Computed values

CaZn (Pm-3m); LDA (VWN); calculated band gap 0.0 eV
monoclinic Na₂HgGeSSe₃ (Cm); r2SCAN meta-GGA; mean distance from Na to its 4 nearest neighbours 2.933 Å
tetragonal Rh₂ZnIn intermetallic (P4/mmm), -1% biaxial strain in the (110) plane; DFT (PBEsol) (remark: without LO-TO splitting); top optical phonon 224 cm-1
CaTiPt2Sn (I-4m2), on the lattice of CaTiPt2Al; OFR2; density of states within about 0.2 eV of the Fermi level 0.667 states/eV per atom
hexagonal V₄ZnAlC₂ (vanadium zinc aluminum carbide) (P-6m2); PET-OMat-S (machine-learned potential); bulk modulus 155 GPa
LiK2Rb2F5 (C2/m); PET-MAD-S 1.6+D3(BJ) (machine-learned potential); volume 18 Å³/atom
tetragonal TiMnPt₂ intermetallic (I4/mmm); r2SCAN meta-GGA; volume 15 Å³/atom
TiPd2In (Fm-3m); PET-OMat-S (machine-learned potential); bulk modulus 138 GPa